Simulation summary

| compound | space group | system | method | result |
|---|---|---|---|---|
| Zn₇Rh | Fm-3m | Ir substitutional on Rh, 1 in 4 | DFT-PBEsol | electronic density of states near the Fermi level (within about 0.4 eV) 0.344 states/eV per atom |
| RuLa₂N₃ | Immm | - | HISS | electronic density of states near the Fermi level (within about 0.4 eV) 0.243 states/eV per atom |
| B2 GaCo | Pm-3m | Si substitutional on Ga, 1 in 16 | DFT-r2SCAN | electronic density of states near the Fermi level (within about 0.4 eV) 0.471 states/eV per atom; spin polarisation near the Fermi level 24.01 %; total magnetization of the cell 6.991 μB; max. atomic spin moment ms 0.749 μB |
| Pd2Al | Pnma | Li substituting for Al, 1 in 8 | DFT-HSE06 | electronic density of states near the Fermi level (within about 0.4 eV) 0.279 states/eV per atom |
| Mo₂Hf₂C₃ | P-1 | - | rev-vdW-DF2 | electronic density of states near the Fermi level (within about 0.4 eV) 0.407 states/eV per atom |
| YNi4Cu8 | C2/m | neutral Cu vacancy (10-fold site), 26-atom cell | DFT-r2SCAN | electronic density of states near the Fermi level (within about 0.4 eV) 0.625 states/eV per atom |
| Ni₂Cu₂Ca₃As₄ | P-3m1 | La substitutional on Ca (next to 6 As and 6 Cu), 1 in 9 | r2SCAN+rVV10 | electronic density of states near the Fermi level (within about 0.4 eV) 0.363 states/eV per atom |
| Ba2Ag3In6 | P31m | - | DFT-PBEsol | electronic density of states near the Fermi level (within about 0.4 eV) 0.507 states/eV per atom |